C3NbTaTi (space group P2/m, monoclinic), neutral V_Ti center, simulation box of 24 atoms by GGA-PBE => density of states within about 0.4 eV of the Fermi level 0.277 states/eV per atom
CGeSi4 (space group Pm, monoclinic), Sb_Si center (site 7 of 8), 1/24 substitution by GGA-PBEsol => lattice constant a 7.516 Å, lattice constant b 3.171 Å, lattice constant c 8.551 Å, mean distance from the doped site to its nearest neighbour 2.250 Å, change in volume per atom 1.173 %
Ga3SSeTe, two-dimensional structure by GGA-PBEsol => computed band gap 1.61 eV
Al2As2GaP (010) (space group Imm2, orthorhombic), film 12.0 angstroms in thickness by revPBE+D3(BJ) (remark: doubtful: the cell isn't fully relaxed) => surface energy 1.16 J/m2
B1 CNb (001), film 13.4 angstroms in thickness by r²SCAN => work function 3.63 eV [lab value: CNb (Fm-3m): work function 3.8 eV]
ordered Pt2Ge0.5Si0.5 (space group C2/m, monoclinic), neutral Pt_Ge center, 24 atoms per supercell, pure elements as reference by r²SCAN => formation energy 2.50 eV
InGaNAs (space group P3m1), (11-20) surface, 7.4 Å film by RPBE+D3 => electron affinity 4.16 eV
alpha-CoNaO2, neutral V_O center, 28 atoms per supercell, pure elements as reference by r²SCAN => formation energy 4.37 eV
In2GaAl2Sb5 (space group R3m) by GGA-PBE => elastic constant C44 20.81 GPa
Ru2Pt (space group Immm), (010) surface, 5.7 Å film by GGA-PBE => mean distance to the nearest neighbour 2.643 Å, distance between the film's outermost nuclei 3.800 Å, shortest distance between two atoms 2.612 Å
NbW2 (100) (space group I4/mmm, tetragonal), film 6.4 angstroms in thickness by PET-MAD-S 1.6 (machine-learned potential) => surface energy 3.52 J/m2
ordered Mg0.5Zn0.5O (11-20) (space group R-3m, rhombohedral), film 7.6 angstroms in thickness by GGA-PBE => ionization potential 4.72 eV